DFT-HSE06 predicts that S on O's site next to a vacancy of O in monoclinic HfO2 (space group P21/c) (remark: S_O–v_O(+8) is lower with its parts further apart; S_O–v_O(+8) has rearranged away from the named sites; S_O–v_O(+8) may not be converged; the host may rearrange around S_O–v_O(+8); a level of S_O–v_O may be missing) has a net spin moment (charge +8) of 0 μB.

DFT-HSE06 predicts that a random substitutional alloy of InLuO3 (space group Ia-3) has a calculated band gap of 3.82 eV.